Calculated properties

[r2SCAN0] Mg6S2Se3Te (P3m1), substitutional chlorine on the selenium site (site 1 of 3), site fraction 1/12: calculated HOMO-LUMO gap = 0.000 eV
[DFT-PBEsol] Hg4STe3 (Pmm2): calculated HOMO-LUMO gap = 0.000 eV
[DFT-PBEsol] Y2Sc3N5 (R-3m): calculated HOMO-LUMO gap = 0.000 eV
[DFT-PBEsol] ordered Sc0.75Al0.25N (Pm-3m), neutral nitrogen vacancy (next to 2 Al and 4 Sc), calculated in a cell of 32 atoms: calculated HOMO-LUMO gap = 0.000 eV
[DFT (r2SCAN)] Ge3Si11 (Cm), neutral germanium vacancy (site 2 of 3), calculated in a cell of 56 atoms: calculated HOMO-LUMO gap = 0.000 eV
[non-SCC DFTB (tight binding)] w-BN, neutral nitrogen-on-boron antisite defect, calculated in a cell of 36 atoms: calculated HOMO-LUMO gap = 6.915 eV
[DFT-PBEsol] ordered Mg0.5Cd0.25Zn0.25Te (P3m1), substitutional vanadium on the zinc site, site fraction 1/4: calculated HOMO-LUMO gap = 0.000 eV
[DFT (LDA)] Al2AsSb (R3m), neutral As vacancy, 28-atom cell: calculated HOMO-LUMO gap = 0.000 eV
[DFT-PBEsol] ordered In0.5Ga0.5As0.75P0.25 (Fmm2), -1% biaxial strain in the (010) plane, {100} in the parent tetragonal cell: calculated HOMO-LUMO gap = 0.082 eV
[DFT (r2SCAN)] In7As6Sb (I-4m2), Sn substituting for In (site 4 of 4), 7.14% Sn: calculated HOMO-LUMO gap = 0.000 eV
[optB86b-vdW] CuPt-ordered InGaAs2 (R3m): calculated HOMO-LUMO gap = 0.000 eV
[DFT-PBE] GeCrTe3, substitutional aluminum on the germanium site in a sheet, site fraction 1/6 (remark: doubtful: the moment doesn't fit the electron count, so bands are partly filled on this k-mesh): calculated HOMO-LUMO gap = 0.000 eV